Simulation summary

1. MgNiCuZn (F-43m): r2SCAN meta-GGA absorption cross section per particle volume (C_abs/V) for a small sphere immersed in water, 400 to 700 nm 23 μm²/μm³, absorption cross section per particle volume (C_abs/V) for a small sphere immersed in water, 700 to 1350 nm 4.2 μm²/μm³
2. IrCuZn (C2/m): r2SCAN meta-GGA absorption cross section per particle volume (C_abs/V) for a small sphere immersed in water, 400 to 700 nm 13 μm²/μm³, absorption cross section per particle volume (C_abs/V) for a small sphere immersed in water, 700 to 1350 nm 4.4 μm²/μm³
3. Ru5VHf2B2 (P4/mbm): r2SCAN meta-GGA absorption cross section per particle volume (C_abs/V) for a small sphere immersed in water, 400 to 700 nm 7.5 μm²/μm³, absorption cross section per particle volume (C_abs/V) for a small sphere immersed in water, 700 to 1350 nm 2.0 μm²/μm³
4. PtYSi (I4_1md): r2SCAN meta-GGA absorption cross section per particle volume (C_abs/V) for a small sphere immersed in water, 400 to 700 nm 28 μm²/μm³, absorption cross section per particle volume (C_abs/V) for a small sphere immersed in water, 700 to 1350 nm 7.4 μm²/μm³
5. GaMg2La3 (Cmmm): r2SCAN meta-GGA absorption cross section per particle volume (C_abs/V) for a small sphere immersed in water, 400 to 700 nm 18 μm²/μm³, absorption cross section per particle volume (C_abs/V) for a small sphere immersed in water, 700 to 1350 nm 4.2 μm²/μm³
6. Ru2MnV (Fm-3m): r2SCAN meta-GGA absorption cross section per particle volume (C_abs/V) for a small sphere immersed in water, 400 to 700 nm 7.2 μm²/μm³, absorption cross section per particle volume (C_abs/V) for a small sphere immersed in water, 700 to 1350 nm 3.2 μm²/μm³
7. Al2Rh4NiMg (P4/mmm): r2SCAN meta-GGA absorption cross section per particle volume (C_abs/V) for a small sphere immersed in water, 400 to 700 nm 15 μm²/μm³, absorption cross section per particle volume (C_abs/V) for a small sphere immersed in water, 700 to 1350 nm 4.0 μm²/μm³
8. LaWC2 (Pnma): r2SCAN meta-GGA absorption cross section per particle volume (C_abs/V) for a small sphere immersed in water, 400 to 700 nm 14 μm²/μm³, absorption cross section per particle volume (C_abs/V) for a small sphere immersed in water, 700 to 1350 nm 5.8 μm²/μm³
9. PtNi (P4/nmm): r2SCAN meta-GGA absorption cross section per particle volume (C_abs/V) for a small sphere immersed in water, 400 to 700 nm 15 μm²/μm³, absorption cross section per particle volume (C_abs/V) for a small sphere immersed in water, 700 to 1350 nm 2.6 μm²/μm³
10. SnRh4Mn3 (I4/mmm): r2SCAN meta-GGA absorption cross section per particle volume (C_abs/V) for a small sphere immersed in water, 400 to 700 nm 16 μm²/μm³, absorption cross section per particle volume (C_abs/V) for a small sphere immersed in water, 700 to 1350 nm 5.2 μm²/μm³
11. In3Ni2Mg8 (Cmmm): r2SCAN meta-GGA absorption cross section per particle volume (C_abs/V) for a small sphere immersed in water, 400 to 700 nm 12 μm²/μm³, absorption cross section per particle volume (C_abs/V) for a small sphere immersed in water, 700 to 1350 nm 3.5 μm²/μm³
12. Rh2MgY3 (Ibam): r2SCAN meta-GGA absorption cross section per particle volume (C_abs/V) for a small sphere immersed in water, 400 to 700 nm 21 μm²/μm³, absorption cross section per particle volume (C_abs/V) for a small sphere immersed in water, 700 to 1350 nm 4.9 μm²/μm³
13. MoMnAl2 (P4mm): r2SCAN meta-GGA absorption cross section per particle volume (C_abs/V) for a small sphere immersed in water, 400 to 700 nm 6.4 μm²/μm³, absorption cross section per particle volume (C_abs/V) for a small sphere immersed in water, 700 to 1350 nm 1.8 μm²/μm³
14. ScMg5In2 (Amm2): r2SCAN meta-GGA absorption cross section per particle volume (C_abs/V) for a small sphere immersed in water, 400 to 700 nm 13 μm²/μm³, absorption cross section per particle volume (C_abs/V) for a small sphere immersed in water, 700 to 1350 nm 3.5 μm²/μm³
15. ordered YNi2Sn0.5Ge1.5 (P-4m2): r2SCAN meta-GGA absorption cross section per particle volume (C_abs/V) for a small sphere immersed in water, 400 to 700 nm 20 μm²/μm³, absorption cross section per particle volume (C_abs/V) for a small sphere immersed in water, 700 to 1350 nm 7.1 μm²/μm³
16. Ni2RhInB (P4/mmm): r2SCAN meta-GGA absorption cross section per particle volume (C_abs/V) for a small sphere immersed in water, 400 to 700 nm 22 μm²/μm³, absorption cross section per particle volume (C_abs/V) for a small sphere immersed in water, 700 to 1350 nm 5.5 μm²/μm³
17. AuPd2Y3 (P4/mmm): r2SCAN meta-GGA absorption cross section per particle volume (C_abs/V) for a small sphere immersed in water, 400 to 700 nm 34 μm²/μm³, absorption cross section per particle volume (C_abs/V) for a small sphere immersed in water, 700 to 1350 nm 7.0 μm²/μm³
18. Sc2Cu4Zn5 (Fmmm): r2SCAN meta-GGA absorption cross section per particle volume (C_abs/V) for a small sphere immersed in water, 400 to 700 nm 20 μm²/μm³, absorption cross section per particle volume (C_abs/V) for a small sphere immersed in water, 700 to 1350 nm 4.1 μm²/μm³
19. Ba11Sb10 (Immm): r2SCAN+rVV10 absorption cross section per particle volume (C_abs/V) for a small sphere immersed in water, 400 to 700 nm 12 μm²/μm³, absorption cross section per particle volume (C_abs/V) for a small sphere immersed in water, 700 to 1350 nm 2.6 μm²/μm³
20. AuPt2Sc (I-4m2): r2SCAN meta-GGA absorption cross section per particle volume (C_abs/V) for a small sphere immersed in water, 400 to 700 nm 9.5 μm²/μm³, absorption cross section per particle volume (C_abs/V) for a small sphere immersed in water, 700 to 1350 nm 4.4 μm²/μm³
21. Ti3Fe2Sn3 (P-62m): r2SCAN meta-GGA absorption cross section per particle volume (C_abs/V) for a small sphere immersed in water, 400 to 700 nm 13 μm²/μm³, absorption cross section per particle volume (C_abs/V) for a small sphere immersed in water, 700 to 1350 nm 3.9 μm²/μm³
22. RhMg5 (C2/m): r2SCAN meta-GGA absorption cross section per particle volume (C_abs/V) for a small sphere immersed in water, 400 to 700 nm 13 μm²/μm³, absorption cross section per particle volume (C_abs/V) for a small sphere immersed in water, 700 to 1350 nm 4.7 μm²/μm³
23. ordered SrGe0.25Si0.75 (Pmm2): r2SCAN meta-GGA absorption cross section per particle volume (C_abs/V) for a small sphere immersed in water, 400 to 700 nm 9.8 μm²/μm³, absorption cross section per particle volume (C_abs/V) for a small sphere immersed in water, 700 to 1350 nm 7.0 μm²/μm³
24. CaMg3Cu2 (P6/mmm): r2SCAN meta-GGA absorption cross section per particle volume (C_abs/V) for a small sphere immersed in water, 400 to 700 nm 26 μm²/μm³, absorption cross section per particle volume (C_abs/V) for a small sphere immersed in water, 700 to 1350 nm 2.6 μm²/μm³